{"formula": "reaction Ru(acac)2(CO)2* → Ru(acac)2(CO)* + CO* on Ru(10-15) precovered with 1.2 acac per nm²", "case": "1.69 nm² cell, acac: acetylacetonate", "xc": "r2SCAN+rVV10//rev-vdW-DF2", "remark": "the same calculation in rev-vdW-DF2 missed its lab check on clean surfaces' barriers; any barrier to entering the layer is left out", "energy of the transition state relative to the gas-phase reactant [eV]": -3.21}
{"formula": "reaction IrCp(CO)2* → IrCp(CO)* + CO* on Ir(211) precovered with 7.7 O per nm²", "case": "slab cell with a surface area of 1.82 nm²", "xc": "r2SCAN+rVV10//rev-vdW-DF2", "remark": "the same calculation in rev-vdW-DF2 missed its lab check on clean surfaces' barriers", "energy of the transition state relative to the gas-phase reactant [eV]": -2.84, "energy of the transition state less that on the clean surface, both relative to the gas [eV]": 2.61}
{"formula": "CH₃CH₂OH(ads) → CH₃CH₂O(ads) + H(ads) on Mo(110) at a N(CH₃)₂ precoverage of 4.5 nm⁻²", "case": "slab cell with a surface area of 1.12 nm²", "xc": "optB88-vdW//rev-vdW-DF2", "remark": "the same calculation in rev-vdW-DF2 missed its lab check on clean surfaces' barriers; the layer rearranges into a higher form than its reference, and a lower one may exist; any barrier to entering the layer is left out", "energy of the transition state relative to the gas-phase reactant [eV]": -0.17}
{"formula": "reaction Rh(EtCp)(chd)* → Rh(EtCp)* + chd* on Rh(211) precovered with 7.9 O per nm²", "case": "1.78 nm² cell, chd: 1,3-cyclohexadiene", "xc": "rev-vdW-DF2", "remark": "this method missed its lab check on clean surfaces' barriers; the layer rearranges into a higher form than its reference, and a lower one may exist", "energy of the transition state relative to the gas-phase reactant [eV]": -1.19}